First-principles data

## zinc(II) oxide (F-43m, no. 216), (110) face, film thickness 11.3 Å
HSE06@PBE results
ionization energy: 7.41 eV
measured: ZnO (P63mc): ionisation energy 7.3 eV (n-type, photoelectric emission)

## Sn4Cu3Au (P2/m, no. 10)
PBE results
lattice parameter a: 5.218 Å
b: 4.269 Å
length of lattice vector c: 7.359 Å

## HfZrN2 (P-6m2)
PBEsol results
wavenumber of the lowest-lying optical phonon at the Brillouin zone centre (negative if imaginary): 162.5 cm-1

## HgBaO2 (R-3m, no. 166)
RPBE results
theoretical largest eigenvalue gap in the neighborhood of the Fermi level: 2.489 eV
theoretical energy of the lowest unoccupied state relative to the highest occupied state: 2.489 eV

## Si3As4 (P-43m, no. 215), neutral interstitial hydrogen (H_i), Si-rich environment, 28 atoms per supercell
PET-OMAD-S (machine-learned potential) results
formation energy E_f: 1.15 eV

## Mg2SSe (C2/m, no. 12), -2.4% biaxial strain in the (11-20) plane ({110} of the parent cubic lattice)
HSEsol results
theoretical largest eigenvalue gap in the neighborhood of the Fermi level: 2.714 eV
theoretical energy of the lowest unoccupied state relative to the highest occupied state: 2.714 eV

## GaAl2P2As (Cm)
PBE+D3(BJ) results
remark: doubtful
electron effective mass: 0.35 mₑ

## anatase (titania), (100) face, film thickness 3.8 Å
HSEsol results
ionization energy: 8.57 eV
measured: TiO2 (anatase, I41/amd): ionisation energy 7.3 eV (valence band maximum relative to vacuum)

## dititanium carbide (Fd-3m, no. 227), boron atom occupying a carbon lattice site (B_C), doped with 25% boron
PBE results
electronic DOS in a window of about ±0.4 eV centered on the Fermi energy: 0.618 states/eV per atom

## Ba3AlAs3 (Cmce)
PBE results
theoretical largest eigenvalue gap in the neighborhood of the Fermi level: 0.738 eV
theoretical energy of the lowest unoccupied state relative to the highest occupied state: 0.738 eV

## Al10WNb (P312, no. 149), cadmium atom occupying an aluminum lattice site (Cd_Al) (site 1 of 5), doped with 2.5% cadmium
PBE results
remark: doubtful
electronic DOS in a window of about ±0.4 eV centered on the Fermi energy: 0.346 states/eV per atom

## Al2In3As2Sb3 (Imm2, no. 44), (100) face, film thickness 6.7 Å
PBE results
EA: 4.56 eV